Simulation summary

Task: estimate the r²SCAN result for a neutral copper interstitial (Cu<sub>i</sub>) in zinc-blende GaBi (supercell of 32 atoms, under gallium-rich conditions).
Answer: formation energy 1.34 eV

Q: What does LDA give for IrNiSi<sub>2</sub> (#31)?
A: The formation energy is -0.67 eV/atom.

Task: estimate the r2SCAN+D3(BJ) result for a neutral H interstitial in Sb4Se3Te3 (P-1) (30-atom cell).
Answer: largest shift of a host atom 0.287 Å

Q: What does PBE give for a 2D sheet of Pt<sub>3</sub>S<sub>3</sub>TeSe<sub>2</sub> (remark: doubtful)?
A: The electron affinity is 3.92 eV.

Task: estimate the LDA result for a 2D sheet of GeSb<sub>2</sub>Te<sub>4</sub> (#160) (1-layer slab) (remark: doubtful).
Answer: ionization energy 5.43 eV

Q: What does PBEsol give for a neutral vacant zirconium site (Va<sub>Zr</sub>) in ZrAg (#166) (32-atom supercell)?
A: The density of states within about 0.4 eV of the Fermi level is 0.888 states/eV per atom.

Q: What does PBEsol give for a (010)-oriented surface of Al<sub>2</sub>Cu (#63) (17.5 Å thick film)?
A: The computed band gap is 0.00 eV.
In experiments on bulk Al2Cu (Al2Cu type, I4/mcm), the band gap is 0 eV (a metal, no gap).

Q: What does PBE give for a (100)-oriented surface of TiMo (#65) (11.1 Å thick film)?
A: The work function is 3.67 eV.

Task: estimate the PBE result for TaSi (#225).
Answer: volume 17.1 Å³/atom

Task: estimate the RPBE result for HfZrCN (#123).
Answer: density of states within about 0.2 eV of the Fermi level 0.237 states/eV per atom and mean Fermi velocity 8.490 10⁵ m/s

Task: estimate the PBEsol result for La substituting for Mg in MgZnO2 (P4/mmm) (1 in 8) (remark: doubtful).
Answer: substitution energy 1.44 eV

Q: What does r²SCAN give for a (001)-oriented surface of SnS<sub>2</sub> (#227) (5.2 Å thick film)?
A: The mean distance to the nearest neighbour is 2.474 Å, the distance between the film's outermost nuclei is 2.963 Å and the shortest distance between two atoms is 2.458 Å.

Q: What does PBE give for a (010)-oriented surface of TaWSi<sub>4</sub> (#65) (8.0 Å thick film)?
A: The work function is 4.35 eV.

Q: What does PBE give for Ir<sub>4</sub>PdPtNi<sub>2</sub>Si<sub>8</sub> (#8)?
A: The density of states within about 0.4 eV of the Fermi level is 0.260 states/eV per atom and the energy of mixing from Ir2PtNiSi4 and Ir2PdNiSi4 in the Pm structure is -0.344 meV/atom.

Q: What does PBEsol give for a (100)-oriented surface of YAgTe<sub>2</sub> (#113) (6.9 Å thick film)?
A: The surface energy is 0.42 J/m2.

Task: estimate the PBE+D3(BJ) result for VSnS4 (P2/m).
Answer: net magnetic moment 0.12 μB/atom